## zinc blende BeO doped with 25% Zn on the cation sites, fully relaxed, single Be36Zn12O48 SQS
r2SCAN+rVV10 results
effective number of nearest neighbors of Be: 3.9
mean interatomic distance from Be to its bonded neighbors: 1.665 Å
effective number of nearest neighbors of Zn: 4.0
mean interatomic distance from Zn to its bonded neighbors: 1.918 Å
effective number of nearest neighbors of O: 3.5
mean interatomic distance from O to its bonded neighbors: 1.688 Å